Simulation summary

| Crystal | Space group | System | Theory | Remark | Result |
|---|---|---|---|---|---|
| trigonal NaInSnF6 | No. 149 | (0001) biaxial strain, ε = +1% | r2SCAN | - | mean atomic volume 18.1 Å^3/atom |
| tetragonal lead(IV) sulfide | No. 140 | keeping the PbSe2 lattice | N12 | - | wavenumber of the lowest-lying optical phonon at the Brillouin zone centre (negative if imaginary) -59.31 cm⁻¹ |
| DyPdBi | F-43m | - | HSE06 | not the ground state | magnetic moment 1.66 μB per atom |
| trigonal CsInRuH6 | No. 149 | - | r2SCAN | - | cell parameter a 4.726 Å; unit cell dimension c 6.773 Å; calculated density 4.497 g/cm³; mean nearest-neighbour distance 1.860 Å |
| tetragonal LiSrAs | No. 129 | keeping the LiSrP lattice | LDA | - | calculated energy gap 0.37 eV |
| orthorhombic Ba4Pd4Te3Se | No. 44 | (010) biaxial strain, ε = +3% | BEEF-vdW | - | density of states within about 0.4 eV of the Fermi energy 0.051 states/eV per atom |
| tetragonal Ca2Rh | No. 139 | - | r2SCAN | - | in-plane ρ_0 × λ (⊥ c) 15.17 10⁻¹⁶ Ω m²; ρ_0 × λ (∥ c) 15.21 10⁻¹⁶ Ω m² |
| monoclinic Cd2La2CuAgP4 | No. 8 | keeping the Mg2La2CuAgP4 lattice | MACE-MPA-0 (machine-learned potential) | - | wavenumber of the lowest-lying optical phonon at the Brillouin zone centre (negative if imaginary) 66.08 cm⁻¹ |
| tetragonal K4GaI5 | No. 79 | - | SG4 | doubtful: it includes the strain energy of another functional's geometry | E_form -1.27 eV per atom |
| tetragonal Ba2AgCu | No. 123 | - | r2SCAN+D3(BJ) | - | density of states within about 0.2 eV of the Fermi energy 0.913 states/eV per atom |
| hexagonal BaPd2 | No. 191 | - | PBEsol | - | θ_D^el 195.7 K |
| rhombohedral MnPtO3 | No. 148 | - | B3PW91 | - | mean atomic volume 11.5 Å^3/atom |
| Na2ThBr6 | P-31m | - | r2SCAN+D3(BJ)-ATM | - | E_form -2.09 eV per atom |
| rhombohedral BiAlO3 | R3c | - | HSE06 | - | mean atomic volume 11.1 Å^3/atom |
| triclinic SrK2SiS3Se | No. 1 | - | PBEsol | - | calculated density 2.973 g/cm³; mean nearest-neighbour distance 2.494 Å; cell parameter a 6.202 Å; length of lattice vector b 6.305 Å; unit cell dimension c 6.345 Å; mean distance d_avg of the 5 nearest atoms from the K site 3.187 Å |
| trigonal Nb2CuCS2 | No. 156 | - | LDA (VWN) | - | density of states within about 0.2 eV of the Fermi energy 0.277 states/eV per atom |